We ran r2SCAN+rVV10 on CuZn₂SbSe₄ (space group #121) and found that its formation energy is -0.40 eV per atom. When C12H26O2 (space group P21/c) is calculated with r2SCAN+rVV10 shifted to the HSE06 gap, the refractive index at long wavelengths is 1.59, the electronic permittivity is 2.53, the refractive index at 589 nm is 1.60, the birefringence at long wavelengths is 0.013, the birefringence at 589 nm is 0.013 and the Abbe number is 74. When VCr₂Co₅ (space group #139) is calculated with DFT-r2SCAN, the plasma frequency is 2.70 eV, the rms Fermi velocity is 2.40 ×10⁵ m/s, the resistivity times mean free path is 17.5 ×10⁻¹⁶ Ω m², the lowest plasma frequency is 1.10 eV, the highest plasma frequency is 3.21 eV and the resistivity times mean free path along best axis is 12.6 ×10⁻¹⁶ Ω m². We ran DFT-r2SCAN on Sc₅NiGa₂ (space group #55) and found that its quadrupole coupling size (Ga) is 30.2 MHz and its highest NQR line (Ga) is 15.1 MHz. When CaCd₂Sb₂ (space group #164) is calculated with r2SCAN+rVV10, the electron mass (in the ab plane) is 0.11 m_e and the electron mass (along c) is 1.1 m_e. We ran r2SCAN+rVV10 on Tl₂US₄ (space group #55) and found that its formation energy is -0.96 eV per atom. When La₃CeO₄Se₃ (space group #38) is calculated with DFT-HSE06, the calculated least direct gap is 1.90 eV. We ran DFT-HSE06 on K2Li3FeO4 (space group P21/c) and found that its calculated least direct gap is 4.61 eV. When SrMg₂GaSi (space group #107) is calculated with DFT-r2SCAN, the field gradient Vzz (Si) is 1.50 ×10²¹ V/m² and the field gradient's asymmetry (Si) is 0.00. When SrCaIr₂ (space group #38) is calculated with DFT-r2SCAN, the mean Bader charge (Sr) is 1.33 e, the mean Bader charge (Ca) is 1.37 e and the mean Bader charge (Ir) is -1.35 e. When Re3B (Cmcm) is measured, the density is 19.355 g/cm³ (X-ray). We ran DFT-r2SCAN on Re3B (space group Cmcm) (remark: elastically unstable) and found that its density is 19.2 g/cm³. When Ta₆NbW (space group #65) is calculated with DFT-r2SCAN, the states at Fermi level with spin-orbit coupling is 1.18 per eV per atom and the cohesive energy with spin-orbit coupling is 7.40 eV/atom. When Hf₆ZnIn₂ (space group #189) is calculated with DFT-r2SCAN, the interband ε2 (0.5 eV) is 36, the interband ε2 (0.75 eV) is 24, the interband ε2 (1 eV) is 21, the interband ε2 (1.25 eV) is 21, the interband ε2 (1.5 eV) is 19 and the interband ε2 (2 eV) is 22. We ran DFT-HSE06 on Li2Np3PuS6 (space group C2/m) and found that its calculated band gap is 0.00 eV. When NiAlAs (space group F-43m) is calculated with DFT-r2SCAN, the band centre from the Fermi level (filled shells, As 4p) is -5.14 eV. We ran DFT-r2SCAN on CaAgAu₂ (space group #123) and found that its mean Bader charge (Ca) is 1.41 e, its mean Bader charge (Ag) is 0.12 e and its mean Bader charge (Au) is -0.77 e. We ran DFT-r2SCAN on Mn2Au6Zn (space group P42/mnm) and found that its magnetisation is 0.69 T and its spin polarisation at Fermi level is -3 %. We ran DFT-r2SCAN on Sr₄Rh₃C₅ (space group #12) and found that its bulk modulus is 77 GPa. When Nb2WMo (space group F-43m) is calculated with DFT-r2SCAN, the states at the Fermi level per eV per atom of its element (Nb 4d) is 0.55, the states at the Fermi level per eV per atom of its element (W 5d) is 0.38 and the states at the Fermi level per eV per atom of its element (Mo 4d) is 0.42. We ran r2SCAN+rVV10 on C₁₆H₂₀CuN₄O₆ (space group #2) and found that its elastic constant (C11) is 21.5 GPa, its elastic constant (C12) is 13.4 GPa, its elastic constant (C13) is 34.2 GPa, its elastic constant (C22) is 38.3 GPa, its elastic constant (C23) is 18.3 GPa and its elastic constant (C33) is 68.5 GPa. We ran DFT-r2SCAN on ZrPtZn₅ (space group #123) and found that its interband ε2 (0.5 eV) is 39, its interband ε2 (0.75 eV) is 33, its interband ε2 (1 eV) is 22, its interband ε2 (1.25 eV) is 16, its interband ε2 (1.5 eV) is 16 and its interband ε2 (2 eV) is 13. We ran DFT-r2SCAN on K₃CeNp₂O₉ (space group #8) and found that its volume is 15.9 Å³ per atom. When Nb₂NiZn (space group #123) is calculated with DFT-r2SCAN, the unscreened plasma energy of free electrons is 5.87 eV, the least unscreened plasma energy over polarisations is 4.31 eV, the lowest plasmon is 15.99 eV, the sunlight absorbed by an opaque piece is 38 %, the daylight through a 10 nm film is 22 % and the width of hyperbolic range is 0.00 eV. We ran DFT-r2SCAN on Mg₅Rh₆Al (space group #71) and found that its unscreened plasma energy of free electrons is 6.36 eV, its least unscreened plasma energy over polarisations is 6.31 eV, its lowest plasmon is 15.71 eV, its plasmonic quality −ε1/ε2 at 633 nm is 0.37, its sunlight absorbed by an opaque piece is 33 % and its daylight through a 10 nm film is 35 %. When Zn₂As₂O₇ (zinc pyroarsenate) (space group #15) is calculated with DFT-HSE06, the calculated least direct gap is 4.32 eV and the calculated band gap with spin-orbit coupling is 4.19 eV. When Y₂Ir₂Cu (space group #15) is calculated with DFT-r2SCAN, the unscreened plasma energy of free electrons is 2.94 eV, the least unscreened plasma energy over polarisations is 2.50 eV, the lowest plasmon is 13.35 eV, the sunlight absorbed by an opaque piece is 45 %, the daylight through a 10 nm film is 24 % and the width of hyperbolic range is 0.00 eV. We ran r2SCAN+rVV10 on CuInTe₂ (copper indium telluride) (space group #160) and found that its electrons per atom (filled shells, Cu 3d) is 9.8, its band centre from the Fermi level (filled shells, Cu 3d) is -2.55 eV, its electrons per atom (filled shells, In 5s) is 1.2, its band centre from the Fermi level (filled shells, In 5s) is -6.88 eV, its electrons per atom (filled shells, In 5p) is 1.7 and its electrons per atom (filled shells, Te 5s) is 1.7. When La₆RuPdPt₂ (space group #146) is calculated with DFT-r2SCAN, the states at the Fermi level per eV per atom of its element (La 5d) is 0.84, the states at the Fermi level per eV per atom of its element (La 4f) is 0.086, the states at the Fermi level per eV per atom of its element (Ru 4d) is 0.24, the states at the Fermi level per eV per atom of its element (Pd 4d) is 0.11 and the states at the Fermi level per eV per atom of its element (Pt 5d) is 0.11. We ran DFT-r2SCAN on MgPt₅Ag₂ (space group #139) and found that its bulk modulus is 185 GPa. When NbW₂Se₄S₂ (space group #160) is calculated with r2SCAN+rVV10, the nearest neighbours (Nb–S) is 2.47 Å and the nearest neighbours (W–Se) is 2.53 Å. We ran DFT-r2SCAN on Ti₂VIr (space group #40) and found that its formation energy is -0.59 eV per atom. We ran DFT-r2SCAN on VNi₄Pd (space group #216) and found that its formation energy is -0.09 eV per atom.